Calculated properties

reaction Si2H6* → 2 SiH3* on Si-terminated tetragonal MoSi2(112) precovered with 4.0 N(CH3)2 per nm², slab cell with a surface area of 1.24 nm²
functional: RPBE//rev-vdW-DF2
remark: an adsorbed state may be short-lived; the barrier may be too high, as the path starts above the reactants' lowest state
reverse barrier height, Eb,rev, from products at infinite separation on the surface: 1.83 eV

elementary step CH₃OH* → CH₂OH* + H* on CO-covered Ir(211) with 9.1 preadsorbed CO per nm², slab cell with a surface area of 1.09 nm²
functional: rev-vdW-DF2
remark: this method missed its lab check on clean surfaces' barriers; the layer rearranges into a higher form than its reference, and a lower one may exist
reverse barrier height, Eb,rev, from products at infinite separation on the surface: 0.64 eV

dissociation of adsorbed SiH₂Cl₂ into SiH₂Cl* and Cl* on the Co/Si-terminated (100) surface of CoSi at an EtCp precoverage of 1.9 nm⁻², slab cell with a surface area of 1.56 nm²
functional: r2SCAN+rVV10//rev-vdW-DF2
remark: the same calculation in rev-vdW-DF2 missed its lab check on clean surfaces' barriers; the barrier may be too high, as the path starts above the reactants' lowest state; the slab's lower magnetic state isn't used
reverse barrier height, Eb,rev, from products at infinite separation on the surface: 0.87 eV
saddle-point energy with respect to the gaseous reactant: -1.23 eV